Relaxed structures from a DFT study of Cu substituting for Al at the coincidence interface of RuAl(110) with Ta-terminated WC-type TaN(0001)

They can include metastable forms and reference structures, such as a clean host or a free molecule. Learned potentials proposed many of the starting structures, and made any amorphous part.

A slab (Al71CuN60Ru72Ta80), relaxed in r2SCAN with the first 64 atoms held:
284
Lattice="5.9655 8.4365 0 -11.931 8.4365 0 0 0 34.61" pbc="T T F"
N -7.121 5.087 13.635
N -4.138 9.305 13.635
N 0.288 2.91 13.717
N -2.124 4.574 13.695
N 0.577 5.854 13.723
N -4.454 6.329 13.667
N -9.497 6.762 13.686
N 3.271 7.128 13.717
N -1.829 7.568 13.686
N -6.803 8.029 13.68
N 0.858 8.792 13.695
N -9.223 9.69 13.701
N 3.56 10.072 13.723
N -1.472 10.547 13.667
N -6.514 10.981 13.686
N 1.154 11.786 13.686
N -3.82 12.247 13.68
N -8.938 12.615 13.714
N -6.24 13.908 13.701
N -5.955 16.833 13.714
Ta -5.48 4.962 15.148
Ta -7.744 6.663 15.117
Ta -5.074 7.925 15.134
Ta -2.498 9.18 15.148
Ta -4.761 10.881 15.117
Ta -2.091 12.143 15.134
Ta -0.699 1.495 15.214
Ta -3.192 3.158 15.166
Ta -0.463 4.375 15.161
Ta 2.284 5.713 15.214
Ta -2.798 6.119 15.161
Ta -0.21 7.376 15.166
Ta -10.173 8.265 15.16
Ta 2.52 8.593 15.161
Ta -7.499 9.578 15.185
Ta 0.185 10.337 15.161
Ta -9.926 11.238 15.174
Ta -7.19 12.484 15.16
Ta -4.517 13.796 15.185
Ta -6.944 15.456 15.174
Ru -2.602 7.623 17.318
Ru 0.381 11.841 17.318
Ru 0.407 3.446 17.375
Ru -8.766 7.546 17.354
Ru -5.931 7.513 17.41
Ru 3.39 7.664 17.375
Ru -2.948 11.731 17.41
Ru -5.783 11.764 17.354
Ru -8.652 11.877 17.371
Ru -5.669 16.095 17.371
Ru -2.416 3.528 17.461
Ru 0.566 7.746 17.461
Al -7.264 5.331 17.554
Al -4.137 5.532 17.618
Al -1.043 5.674 17.604
Al -4.282 9.549 17.554
Al -10.13 9.738 17.606
Al -1.155 9.75 17.618
Al 1.939 9.892 17.604
Al -7.148 13.956 17.606
Al -1.139 1.342 17.839
Al 1.844 5.56 17.839
Al -7.227 9.692 17.823
Al -4.244 13.91 17.823
Ta -0.691 1.522 6.522
Ta -3.074 3.207 6.514
Ta -0.391 4.473 6.52
Ta -5.459 4.899 6.502
Ta 2.292 5.741 6.522
Ta -2.775 6.161 6.508
Ta -7.848 6.593 6.503
Ta -0.091 7.425 6.514
Ta -5.162 7.855 6.5
Ta -10.237 8.278 6.515
Ta 2.591 8.691 6.52
Ta -2.476 9.117 6.502
Ta -7.552 9.546 6.509
Ta 0.208 10.379 6.508
Ta -4.865 10.811 6.503
Ta -9.939 11.228 6.521
Ta -2.179 12.074 6.5
Ta -7.254 12.497 6.515
Ta -4.569 13.764 6.509
Ta -6.956 15.446 6.52
N 0.303 2.928 7.991
N -2.081 4.613 7.983
N 0.602 5.879 7.989
N -4.464 6.308 7.97
N 3.286 7.146 7.991
N -1.781 7.569 7.976
N -6.851 8.002 7.971
N 0.902 8.832 7.983
N -4.166 9.264 7.968
N -9.241 9.685 7.984
N 3.585 10.097 7.989
N -1.481 10.527 7.97
N -6.555 10.953 7.977
N 1.202 11.788 7.976
N -3.868 12.22 7.971
N -8.943 12.634 7.989
N -1.183 13.483 7.968
N -6.258 13.903 7.984
N -3.572 15.171 7.977
N -5.961 16.852 7.989
Ta -0.691 1.524 9.401
Ta -3.075 3.209 9.39
Ta -0.392 4.474 9.397
Ta -5.456 4.905 9.374
Ta 2.292 5.742 9.401
Ta -2.774 6.166 9.381
Ta -7.841 6.599 9.374
Ta -0.092 7.428 9.39
Ta -5.157 7.863 9.372
Ta -10.232 8.282 9.391
Ta 2.591 8.692 9.397
Ta -2.473 9.124 9.374
Ta -7.545 9.551 9.384
Ta 0.209 10.384 9.381
Ta -4.859 10.818 9.374
Ta -9.936 11.23 9.397
Ta -2.174 12.081 9.372
Ta -7.249 12.5 9.391
Ta -4.562 13.769 9.384
Ta -6.953 15.448 9.397
N 0.299 2.922 10.847
N -2.087 4.61 10.835
N -7.142 5.055 10.812
N 0.6 5.873 10.844
N -4.462 6.313 10.817
N 3.282 7.14 10.847
N -1.784 7.57 10.825
N -6.844 8.014 10.819
N 0.896 8.828 10.835
N -4.16 9.273 10.811
N -9.232 9.688 10.838
N 3.583 10.091 10.844
N -1.479 10.532 10.817
N -6.551 10.957 10.828
N 1.199 11.788 10.825
N -3.861 12.232 10.819
N -8.943 12.635 10.845
N -6.249 13.906 10.838
N -3.568 15.175 10.828
N -5.96 16.853 10.845
Ta -7.831 6.614 12.25
Ta -4.848 10.832 12.25
Ta -0.7 1.511 12.303
Ta -3.09 3.194 12.278
Ta -0.406 4.463 12.286
Ta -5.453 4.913 12.256
Ta 2.282 5.729 12.303
Ta -2.782 6.159 12.267
Ta -0.107 7.413 12.278
Ta -5.145 7.876 12.25
Ta -10.227 8.287 12.277
Ta 2.577 8.681 12.286
Ta -2.47 9.131 12.256
Ta -7.533 9.563 12.28
Ta 0.201 10.377 12.267
Ta -9.938 11.224 12.286
Ta -2.162 12.094 12.25
Ta -7.244 12.506 12.277
Ta -4.55 13.781 12.28
Ta -6.955 15.442 12.286
Al -4.138 3.455 19.609
Ru -5.68 5.512 19.606
Ru -2.642 5.549 19.637
Al -4.176 7.599 19.6
Al -1.154 7.672 19.611
Ru -2.698 9.728 19.606
Ru 0.341 9.767 19.635
Al -1.192 11.817 19.6
Ru 0.363 1.306 19.727
Al -1.114 3.436 19.715
Al 1.819 3.446 19.679
Ru 3.344 5.527 19.73
Ru 0.319 5.559 19.704
Al -10.143 7.591 19.67
Al -7.214 7.603 19.698
Al 1.869 7.654 19.714
Al 4.801 7.664 19.681
Ru -8.698 9.734 19.715
Ru -5.661 9.691 19.665
Ru 3.301 9.78 19.701
Al -7.161 11.811 19.672
Al -4.231 11.821 19.697
Ru -2.678 13.908 19.664
Ru -5.715 13.954 19.717
Al -4.164 5.529 21.741
Ru -2.669 7.638 21.741
Al -1.183 9.748 21.74
Ru 0.315 11.858 21.738
Al -1.164 1.322 21.807
Ru -2.674 3.425 21.771
Ru 0.329 3.429 21.802
Al -7.143 5.513 21.776
Al -1.185 5.535 21.801
Al 1.818 5.541 21.813
Ru -8.65 7.619 21.789
Ru -5.655 7.622 21.76
Ru 0.311 7.645 21.772
Ru 3.307 7.657 21.803
Al -7.151 9.729 21.792
Al -4.16 9.731 21.78
Al 1.797 9.756 21.798
Ru -5.666 11.839 21.791
Ru -2.673 11.841 21.76
Ru -8.636 11.851 21.796
Al -4.17 13.947 21.792
Ru -5.65 16.071 21.797
Al -10.132 9.743 21.855
Al -7.148 13.965 21.855
Ru 0.285 1.317 23.944
Al -4.166 3.417 23.869
Al -1.18 3.44 23.89
Al 1.807 3.417 23.908
Ru -5.647 5.53 23.884
Ru -2.686 5.532 23.893
Ru 0.319 5.538 23.91
Ru 3.287 5.536 23.932
Al -10.132 7.641 23.904
Al -7.144 7.629 23.882
Al -4.159 7.643 23.864
Al -1.185 7.636 23.869
Al 4.792 7.632 23.91
Al 1.806 7.653 23.891
Ru -8.629 9.743 23.915
Ru -5.659 9.741 23.902
Ru -2.661 9.748 23.888
Ru 0.303 9.751 23.884
Ru 3.321 9.758 23.92
Al -4.16 11.847 23.882
Al -7.148 11.858 23.902
Al -1.174 11.86 23.863
Ru -5.641 13.962 23.924
Ru -2.673 13.959 23.897
Cu -1.186 1.315 26.036
Ru -2.672 3.41 25.985
Ru 0.305 3.406 26
Al -7.142 5.531 25.994
Al -4.168 5.538 25.997
Al -1.182 5.525 25.991
Al 1.797 5.534 26.022
Ru -8.636 7.632 25.99
Ru -5.654 7.642 25.978
Ru -2.668 7.641 25.972
Ru 0.31 7.638 25.98
Ru 3.297 7.665 26.002
Al -4.16 9.749 25.995
Al -1.176 9.749 25.999
Al -10.104 9.752 26.008
Al -7.144 9.75 26.017
Al 1.783 9.752 25.983
Ru -8.636 11.869 26
Ru -5.653 11.856 25.99
Ru -2.662 11.852 25.978
Ru 0.314 11.865 25.971
Al -7.141 13.978 26.015
Al -4.152 13.96 26.014
Ru -5.654 16.096 26.009
Ru 0.337 1.315 28.07
Al -4.172 3.436 28.069
Al -1.191 3.39 28.077
Al 1.81 3.436 28.09
Ru -5.658 5.537 28.089
Ru -2.661 5.528 28.077
Ru 0.287 5.523 28.091
Ru 3.306 5.54 28.099
Al -10.113 7.634 28.088
Al -4.155 7.635 28.064
Al 1.784 7.622 28.08
Al -7.142 7.651 28.072
Al -1.18 7.654 28.062
Al 4.784 7.669 28.09
Ru -5.643 9.749 28.096
Ru 3.254 9.748 28.065
Ru -8.643 9.752 28.115
Ru -2.671 9.753 28.087
Ru 0.325 9.753 28.095
Al -7.141 11.853 28.079
Al -4.158 11.87 28.07
Al -1.172 11.853 28.065
Ru -5.657 13.977 28.096
Ru -2.656 13.966 28.098
